DFT results

With r²SCAN, we obtain for BaSr3S6 (Imm2) an average bond length from Sr to its 5 closest atoms of 3.041 Å.